DFT results

Formula & Symmetry & System & Functional & Remark & Result \\
\hline
face-centered cubic Co & - & +2.4% biaxial strain in the (001) plane & PET-OMat-S (machine-learned potential) & - & ΔE vs. the undeformed cell 8.182 meV per atom; average in-plane stress (σ_xx + σ_yy)/2 (tensile > 0) 4.644 GPa \\
Sn7Si5 & P3m1 & -2.4% uniaxial strain along [11-20] & SevenNet-l3i5 (machine-learned potential) & - & ΔE vs. the undeformed cell 2.376 meV per atom; uniaxial tensile stress (negative in compression) -1.091 GPa \\
SnSi3CGe3 & Cm & +3% biaxial strain in the (001) plane, other dimensions held & PBE & - & ΔE vs. the undeformed cell 20.38 meV per atom; average in-plane stress (σ_xx + σ_yy)/2 (tensile > 0) 4.984 GPa \\
α-GaPO4 & - & -0.5% uniaxial strain along [11-20] & PET-OMAD-S (machine-learned potential) & - & ΔE vs. the undeformed cell 0.062 meV per atom; uniaxial tensile stress (negative in compression) -0.280 GPa \\
ZnSiN2 & P3m1 & +2.25% biaxial strain in the (0001) plane & PBE+D3 & - & ΔE vs. the undeformed cell 11.74 meV per atom; average in-plane stress (σ_xx + σ_yy)/2 (tensile > 0) 8.077 GPa \\
RuCoNiSi6 & P3m1 & +1% biaxial strain in the (10-10) plane & PET-OMat-S (machine-learned potential) & - & ΔE vs. the undeformed cell 1.427 meV per atom; average in-plane stress (σ_xx + σ_yy)/2 (tensile > 0) 1.653 GPa \\
CoNiCu2 & Pmm2 & +2% uniaxial strain along [100] & EAM (force field) & - & ΔE vs. the undeformed cell 2.282 meV per atom; uniaxial tensile stress (negative in compression) 2.998 GPa \\
PbCl2-type SrF2 & - & +1.2% shear strain between [001] and [010] & PET-OMat-S (machine-learned potential) & - & ΔE vs. the undeformed cell 0.034 meV per atom; shearing stress (τ) 0.061 GPa \\
IrMn & C2/m & +0.75% biaxial strain in the (001) plane & PET-OMat-S (machine-learned potential) & - & ΔE vs. the undeformed cell 1.456 meV per atom; average in-plane stress (σ_xx + σ_yy)/2 (tensile > 0) 2.063 GPa \\
LiCuBr2 & P-4m2 & +1.5% biaxial strain in the (001) plane & PBE+D3(BJ) & - & ΔE vs. the undeformed cell 0.699 meV per atom; average in-plane stress (σ_xx + σ_yy)/2 (tensile > 0) 0.343 GPa \\
MgZnO2 & P-4m2 & +3.6% shear strain between [110] and [001] & rigid-ion Morse (force field) & - & ΔE vs. the undeformed cell 3.013 meV per atom; shearing stress (τ) 2.269 GPa \\
Li7Mg & P-6m2 & +0.8% biaxial strain in the (0001) plane & r2SCAN & doubtful: the k-mesh, or the interpolation on it, may be too coarse & ΔE vs. the undeformed cell 0.378 meV per atom; average in-plane stress (σ_xx + σ_yy)/2 (tensile > 0) 0.278 GPa \\
Sr2ZrSnO6 & I4/m & +0.8% uniaxial strain along [001] & rigid-ion Morse (force field) & - & ΔE vs. the undeformed cell 0.774 meV per atom; uniaxial tensile stress (negative in compression) 2.220 GPa \\
MgCdZn3O5 & R3m & -3% biaxial strain in the (10-10) plane & PBE & - & ΔE vs. the undeformed cell 13.04 meV per atom; average in-plane stress (σ_xx + σ_yy)/2 (tensile > 0) -5.140 GPa \\
zincblende ZnSe & F-43m & -1% uniaxial strain along [111] & RPBE & - & ΔE vs. the undeformed cell 0.646 meV per atom; uniaxial tensile stress (negative in compression) -0.860 GPa \\
Pt4Pd2GeSi2 & Immm & -1.5% uniaxial strain along [010] & PET-OMat-S (machine-learned potential) & - & ΔE vs. the undeformed cell 1.093 meV per atom; uniaxial tensile stress (negative in compression) -1.431 GPa \\
InGa2N3 & R3 & -2.4% biaxial strain in the (0001) plane & GFN1-xTB (tight binding) & - & ΔE vs. the undeformed cell 9.515 meV per atom; average in-plane stress (σ_xx + σ_yy)/2 (tensile > 0) -4.610 GPa \\
sigma-phase Ta2Al & - & -1% uniaxial strain along [110] & EAM (force field) & - & ΔE vs. the undeformed cell 0.712 meV per atom; uniaxial tensile stress (negative in compression) -1.264 GPa \\
Ti2C & Fd-3m & -2% biaxial strain in the (001) plane & GFN1-xTB (tight binding) & - & ΔE vs. the undeformed cell 9.878 meV per atom; average in-plane stress (σ_xx + σ_yy)/2 (tensile > 0) -6.660 GPa \\
HfZrO4 & I-4m2 & +4.5% shear strain between [110] and [001] & vdW-DF-cx & - & ΔE vs. the undeformed cell 1.909 meV per atom; shearing stress (τ) 0.982 GPa \\
In2Ga3AlSb6 & P3m1 & +0.5% biaxial strain in the (0001) plane & PET-MAD-S 1.6 (machine-learned potential) & - & ΔE vs. the undeformed cell 0.525 meV per atom; average in-plane stress (σ_xx + σ_yy)/2 (tensile > 0) 0.528 GPa \\
Zn8S7Se & Pm & +3% uniaxial strain along [010] & PET-MAD-S 1.6+D3(BJ) (machine-learned potential) & - & ΔE vs. the undeformed cell 4.580 meV per atom; uniaxial tensile stress (negative in compression) 2.551 GPa \\
h-ScN & - & -2% uniaxial strain along [0001] & PET-MAD-S 1.6 (machine-learned potential) & - & ΔE vs. the undeformed cell 6.111 meV per atom; uniaxial tensile stress (negative in compression) -7.576 GPa \\
HfTiO4 & C2 & -1% biaxial strain in the (001) plane & PBEsol & - & ΔE vs. the undeformed cell 1.827 meV per atom; average in-plane stress (σ_xx + σ_yy)/2 (tensile > 0) -2.187 GPa \\